Calculated properties

LAK on r²SCAN geometries run on low-density non-crystalline InGaZnO4 (mass density 5.24 g/cm³), O atom (bonded to 3 In; 3.19 Å from the defect) at an O vacancy holding one H (charge +1; as H on metal; the missing O was bonded to 1 In, 1 Ga and 1 Zn; nearest metals Zn at 1.9 Å, In at 2.2 Å, Zn at 2.7 Å, Ga at 2.9 Å and In at 3.2 Å) (remark: such values missed their lab check; a learned potential made the glass) finished: quadrupole coupling C_Q of ¹⁷O = -4.41 MHz